Calculated properties

Task: estimate the LAK on r2SCAN geometries result for an O atom (bonded to 2 In, 1 Ga and 1 Zn; 2.57 Å from the defect) at interstitial H (charge -1; as H on metal; nearest metals Zn at 1.7 Å, In at 1.8 Å, Zn at 2.9 Å, In at 3.2 Å and Ga at 3.3 Å) in amorphous InGaZnO4 of low density (4.75 g/cm³) (remark: such values missed their lab check; a learned potential made the glass; usually not the lowest form at this charge; the sign means little, as η is near 1).
Answer: electric quadrupole coupling constant C_Q of the O-17 nucleus 3.57 MHz

Task: estimate the PBEsol ΔSCF on r2SCAN+rVV10 geometries result for an O atom (in ClMoO2; bonded to Mo, and to In of the surface; one of 2 alike) of the adsorbed product of the step MoO2Cl2 → MoO2Cl* + Cl* on C-type (bixbyite) In2O3(111) without adsorbates (coverage 0.56 per nm²) (remark: its lab check passed, but had no case like this; the product may have lower forms).
Answer: oxygen 1s ionisation energy referred to the adsorbate-free surface's vacuum level after calibration against a single measured line 536.52 eV and oxygen 1s core-electron binding energy shift (ΔCEBE) from the same level in the substrate 1.42 eV

Task: estimate the harmonic transition-state theory on r2SCAN+rVV10//rev-vdW-DF2 result for the reaction Al(CH3)3I* + MoI3* → Al(CH3)2I* + Mo(CH3)I3* on Mo(110) (remark: the same calculation in rev-vdW-DF2 missed its lab check on barriers; an adsorbate has partly split; a pose with a barely broken bond is lower; a bond is so stretched that an adsorbate may be little more than its pieces; close to its periodic image, so may depend on the cell's size; the barrier may be far too high, as the path may not begin at the reactant's lowest pose; only an estimate, as no saddle converged; a reactant or product has no intact minimum).
Answer: log10 k_fwd (s⁻¹ per site, unit coverages) at 200 °C 5.2, log10 k_fwd (s⁻¹ per site, unit coverages) at 300 °C 6.4 and log10 k_fwd (s⁻¹ per site, unit coverages) at 400 °C 7.3

Task: estimate the r2SCAN+rVV10 result for the short-circuited Pt/BaTiO3/Pt heterostructure (tetragonal P4mm film, all layers (001)-oriented) (17 cation planes thick, ending in BaO, at -1% biaxial strain, fcc Pt strained to fit the film, abrupt single-domain model, at the interface that the polarization points toward) (remark: not checked against measurements).
Answer: Ba(film)–Pt(electrode) contacts per unit interface area 32.4 per nm², smallest interatomic separation between film-side Ba and electrode-side Pt 3.15 Å and average Ba(film)–Pt(electrode) bond length 3.97 Å

Task: estimate the PBE0-D3(BJ)//ωB97X-D3(BJ) result for the gas-phase dissociative electron attachment e⁻ + Pd(allyl)F → Pd(allyl)⁻ (rearranged) + F (remark: not checked against measurements).
Answer: Eth (thermochemical, 0 K) 3.42 eV

Task: estimate the HSE06 on r2SCAN geometries result for a Ga atom (neighbours O at 1.81, 1.88, 1.89 and 1.93 Å; nearest metal Ga at 3.01 Å; 4.31 Å from the defect) at an O vacancy (charge +1; the missing O was bonded to 3 Ga; nearest metals Ga at 1.7 Å, Ga at 1.9 Å, Ga at 2.5 Å, Ga at 3.0 Å and Ga at 3.5 Å) in amorphous Ga2O3 (remark: not checked against measurements; a learned potential made the glass; this method's Ga and In couplings were 30 to 70% too small in two measured radicals; the isotropic part lacks core polarization; this form is never the stable one in HSE06).
Answer: isotropic average Tr(A)/3 of the ⁶⁹Ga hyperfine tensor 60.6 MHz, ⁶⁹Ga principal HFCC (smallest in magnitude) 56.9 MHz, intermediate-magnitude ⁶⁹Ga A-tensor principal component 57.4 MHz and principal value of A(⁶⁹Ga) with the largest magnitude 67.3 MHz

Task: estimate the r2SCAN+rVV10//rev-vdW-DF2 result for the reaction CH3CH2CH3(a) → CH3CH2CH2(a) + H(a) on RhSi(011) in the MnP structure with Si termination (axes b < a < c) (remark: not checked against measurements).
Answer: reaction energy with each species adsorbed separately -0.42 eV

Q: What does r2SCAN ΔSCF on r2SCAN+rVV10 geometries give for an Al atom (in C5H14AlO; bonded to O and 2 C, and to O of the surface) of reacted AlMe2(OiPr) (turned into C5H14AlO (with H from the slab, on O)) on TiN(111), with a full layer of O in the places of the next N, and H on one O in three (coverage 1.08 per nm²) (remark: its lab check passed, but had no case like this; an idealized termination; its calibration, in a metal, may not carry over; other products may be lower; the hole is probably overscreened in this small cell)?
A: The Al 2p3/2 core-level binding energy relative to EF (calibrated against one experimental peak) is 74.09 eV.

Task: estimate the PBEsol ΔSCF on r2SCAN+rVV10 geometries result for a surface O atom (bonded to 3 Ru; level with the surface's top heavy atom; one of 4 alike) of 0.25 ML O(hcp)/Ru(0001)-(2×2).
Answer: O 1s core-level binding energy relative to EF (calibrated against one experimental peak) 530.45 eV

Task: estimate the LAK on r2SCAN geometries result for In-site-doped In2O3 (Ia-3) with [Sb]/([Sb] + [In]) = 3.12% (9.5×10²⁰ cm⁻³) (periodic array of neutral dopants, site beside 6 O, at the undoped r2SCAN lattice, site symmetry -3, no spin-orbit coupling) (remark: not checked against measurements; another form is close in energy, and other methods may prefer it).
Answer: doping-induced valence band edge shift (aligned at the host cores) -0.061 eV, Bloch character retained by the valence band edge 93 %, Sb character at the top of the valence band 0.1 %, dopant-induced CB edge shift (host-core reference) -0.209 eV, conduction-band-edge spectral weight after doping 94 % and fraction of the conduction band edge state on antimony 5.1 %

Task: estimate the DFT (PBEsol) result for tetragonal (P42/nmc) HfO2 with Pr on 6.25% of the cation sites and compensating vacancies on 1.56% of the O sites (stress-free, one quasi-random Hf30Pr2O63 cell) (remark: not checked against measurements; the tetragonal cell is distorted, and is tetragonal only on average; 4f levels left out).
Answer: calculated electronic band gap (counting any defect levels) 4.28 eV

Task: estimate the ωB97M-V//ωB97X-D3(BJ) result for the gas-phase silylation WH2Cp2 + SiH4 → WH2(SiH3)Cp + CpH (remark: not checked against measurements; a ground state's spin is unsure; strong spin-orbit coupling is left out).
Answer: enthalpy of reaction at 298 K 300.4 kJ mol⁻¹, reaction free energy ΔG at 100 °C and 1 bar 268.6 kJ mol⁻¹, reaction free energy ΔG at 200 °C and 1 bar 260.1 kJ mol⁻¹, reaction free energy ΔG at 300 °C and 1 bar 251.4 kJ mol⁻¹ and reaction free energy ΔG at 400 °C and 1 bar 242.8 kJ mol⁻¹

Task: estimate the r2SCAN on r2SCAN+rVV10 geometries result for a surface Si atom (bonded to 3 N, and to Cl of the adsorbate; 0.3 Å below the adsorbate-free surface's top heavy atom) beside intact adsorbed SiMe3Cl on pristine β-Si3N4(0001) (coverage 0.67 per nm²) (remark: the surface is metastable, as it has a lower form; at best metastable, as a reacted form is lower).
Answer: Bader atomic charge q(Si) in the electronic ground state 2.99 e and Bader charge of Si with the core hole (hole charge included) 2.79 e

Q: What does HSE06 on r2SCAN+rVV10 geometries give for monoclinic (P21/c) ZrO2 with Y on 6.25% and Gd on 6.25% of cation sites and compensating vacancies on 3.12% of O sites (stress-free, one quasi-random Zr28Y2Gd2O62 cell) (remark: not checked against measurements; a more distorted form of the stress-free polar phase is lower)?
A: The total energy difference with respect to the polar Pca2_1 polymorph is -52.0 meV per formula unit.

Task: estimate the r2SCAN molecular dynamics result for one impact of a neutral 6.8 eV Xe atom on bare Pt(111) surface (incident at 45° from the normal, on a line that passes 1.63 Å from Pt at the top and 1.95 Å from Pt at the top, slab at 0 K, depths below the host's highest atom, negative above it) (remark: one trajectory, not a mean).
Answer: potential energy gain after 132.3 fs 2.69 eV, potential energy gain after 189.7 fs 1.97 eV, potential energy gain after 244.4 fs 1.88 eV, potential energy gain after 298.7 fs 1.66 eV, potential energy gain after 353.4 fs 1.01 eV and potential energy gain after 394.4 fs 0.72 eV

Q: What does DFT (r2SCAN) give for an O vacancy with added N near the interface of SiO2 on Si3N4 (0.2 Å into the amorphous Si3N4 from interface 1) (remark: one site in one model; the defect moves or rebonds away from this site; not checked against measurements)?
A: The energy released on binding a free N atom, with the defect in charge state +1 both before and after is 5.48 eV.

Q: What does r2SCAN+rVV10 give for polar orthorhombic (Pca21) ZrO2 with Ba on 3.12% of the cation sites and compensating vacancies on 1.56% of the O sites (clamped to the polar phase's (001) plane at -3% biaxial strain, in its own lowest orientation, one quasi-random Zr31BaO63 cell) (remark: not checked against measurements)?
A: The total energy relative to the ferroelectric orthorhombic (Pca2_1) film is -59.9 meV per formula unit.

Q: What does r2SCAN+rVV10 give for a gain peak (mostly the C-H stretch of CH bonded to two C and Hf) in the infrared difference spectrum (after less before, reacting groups only, field normal to the surface, 20 cm-1 line width) of the step O-H* + Hf(MeCp)2Me(OMe) → O-Hf(MeCp)2(OMe)* + CH4 on α-cristobalite SiO2(101) with 4.9 single silanols per nm² (1.6 nm² cell) (remark: such values missed their lab check in r2SCAN+rVV10; the product may have lower forms)?
A: The wave number (harmonic) is 3235 cm-1.

Q: What does LAK on r2SCAN geometries give for an H atom (of a hydroxyl; nearest O at 1.001 and 1.68 Å; its O has In at 2.14 Å (which has 5 O), In at 2.22 Å (6 O), In at 2.33 Å (5 O)) at interstitial H (charge +1; as a hydroxyl; nearest metals In at 2.5 Å, In at 2.6 Å, In at 2.7 Å, In at 2.9 Å and In at 3.0 Å) in amorphous In-Zn-O with In:Zn = 5:1 (remark: such values missed their lab check, which had only other elements; a learned potential made the glass)?
A: The ²H NMR quadrupolar coupling parameter C_Q is 0.188 MHz and the asymmetry ηQ of the quadrupole coupling tensor is 0.02.

Q: What does r2SCAN+rVV10 give for the reaction Si-O + HBr → Si-Br + H-O of one molecule with one Si-O bond in P-doped silica glass (PSG, atomic P/Si = 1/8, Si32P4O74 supercell) (at one 1.62 Å bond picked as typical, with the attacked Si bonded to 4 O, and the leaving O to 2 Si at an angle of 148° to the bond, with the molecule beside it, before it reacts) (remark: the glass is a bond-switching model)?
A: The Si–O distance for the scissile bond (attacked to departing atom) is 1.63 Å, the Si(attacked)–Br(molecule) distance is 4.07 Å, the distance between the Br of the molecule and the transferred H is 1.43 Å and the r(leaving O···transferred H) is 2.41 Å.

Task: estimate the PBE0-D3(BJ) result for the gas-phase reaction Al(N(CH3)2)(CH3)2 → AlH(CH3)2 + CH3NCH2 (remark: the same calculation in ωB97M-V missed its lab check on main-group barriers; the saddle lies below the separated products).
Answer: ΔH‡ at 298 K for one step 158.0 kJ mol⁻¹ and ΔS‡(298 K, 1 bar), single step -3 J/(mol K)

Task: estimate the harmonic transition-state theory on optB88-vdW//rev-vdW-DF2 result for the reaction SiBrCH3* → CH3* + SiBr* on Si-terminated C49-TiSi2(021) (axes a < c < b) (remark: the same calculation in rev-vdW-DF2 missed its lab check on barriers).
Answer: base-10 logarithm of the forward reaction rate constant in s⁻¹ at 200 °C -1.4, base-10 logarithm of the forward reaction rate constant in s⁻¹ at 300 °C 1.1, base-10 logarithm of the forward reaction rate constant in s⁻¹ at 400 °C 2.9 and log10 of the reverse rate coefficient in s⁻¹ per surface site at 300 °C, for unit coverages of the reacting species -1.8

Q: What does rev-vdW-DF2 give for SiF4 on Si-terminated Mo3Si(110)?
A: The largest F-Si bond length inside the adsorbate is 1.58 Å.

Q: What does r2SCAN-D4//ωB97X-D3(BJ) give for Cl atom loss from gaseous Si(CF3)Cl to form Si(CF3) (remark: not checked against measurements)?
A: The 0 K bond dissociation energy is 4.47 eV.

Task: estimate the ωB97M-V/C-PCM//B3LYP-D4 result for the aqueous cleavage of the Si-H bond of Si(OSiH3)3-H (a cluster model of silicon's native oxide) by F⁻ with NH4⁺ (3 further explicit waters, etchant at 1 mol/L, its parts already together, associative path) (remark: this method missed its lab check; the change with temperature is unreliable; B3LYP-D4 and ωB97M-V disagree, so the saddle may be misplaced).
Answer: log10 of the Eyring rate constant per bond (s⁻¹) at 80 °C and 1 M preassociated etchant -0.6

Task: estimate the DFT (r2SCAN) result for interstitial fluorine at the (210)[001] Σ5 symmetric tilt grain boundary of L1₂ Al3Sc (one solute atom per 1.12 nm²) (remark: not checked against measurements).
Answer: Rice-Wang embrittlement energy per solute atom, signed negative for embrittlers and positive for cohesion enhancers, solute at its lowest-energy site on either fracture surface -1.59 eV, solute-induced change in work of separation, with the solute at its most stable site on either fracture surface -0.23 J/m² and FS segregation energy of the solute from an interstitial site in bulk Al3Sc, minimum-energy site on either fracture surface (negative = bound) -2.67 eV

Q: What does r2SCAN+rVV10 give for the reaction Al-O + CH3OH → Al-OCH3 + H-O of one molecule with one Al-O bond in a-Al2O3 (at one 1.72 Å bond picked for a low product, with the attacked Al bonded to 4 O, and the leaving O to 3 Al at angles of 127° and 148° to the bond, in the product) (remark: a learned potential made the glass; other bonds change too; the molecule falls apart with no barrier; the attacked bond doesn't fully break)?
A: The net atomic charge on the attacked Al (Bader) is 2.50 e, the partial charge (Bader) on the leaving O is -1.49 e, the net Bader charge on the reacting molecule's O is -1.43 e and the net atomic charge of the transferred H from Bader analysis is 0.63 e.

Task: estimate the rev-vdW-DF2//r2SCAN+rVV10 result for tetrakis(dimethylamido)hafnium adsorbed on a full inhibitor layer of butanethiol (bound by BuSH + OH* → C4H9S* + H2O; 3.3 per nm²), less one molecule per cell, on amorphous HfO2 with 6.7 OH per nm² (1.19 nm² cell) (remark: not checked against measurements; one patch of a glass that a learned potential made).
Answer: adsorption energy for molecular (undissociated) adsorption, negative if favorable -0.66 eV

Q: What does CCSD(T)//ωB97X-D3(BJ) give for the gas-phase dissociative ionization e⁻ + SeMeCl → SeCl⁺ + CH3 + 2 e⁻ (remark: not checked against measurements)?
A: The Eth (thermochemical, 0 K) is 11.93 eV.

Q: What does rev-vdW-DF2 give for H atom transfer from adsorbed CH3C(CH2)CH2 to the Al-terminated RuAl(100) surface, leaving CH3C(CH)CH2*?
A: The dTS(C-H), breaking bond is 1.42 Å, the modulus of the imaginary harmonic frequency of the transition structure on a rigid slab is 1017 cm-1, the net QTAIM charge on the adsorbate in the transition state is -1.38 e and the zero-point energy correction to the forward activation energy is -0.19 eV.

Task: estimate the r2SCAN-D4//ωB97X-D3(BJ) result for the gas-phase EI fragmentation PH2I + e⁻ → [PH2]⁺ + I + 2e⁻ (remark: not checked against measurements).
Answer: Eth (thermochemical, 0 K) 12.24 eV

Task: estimate the optB88-vdW//rev-vdW-DF2 result for the conversion of adsorbed Ti(N(CH3)2)2Cl2 and Al(CH3)3 species into adsorbed Ti(N(CH3)2)2Cl and Al(CH3)3Cl species on γ-TiAl(110) with Al termination (remark: the same calculation in rev-vdW-DF2 missed its lab check; the saddle is only one stage's, and another may be higher; DFT didn't follow the whole path).
Answer: activation energy Ea (reference: reactants adsorbed separately) 0.65 eV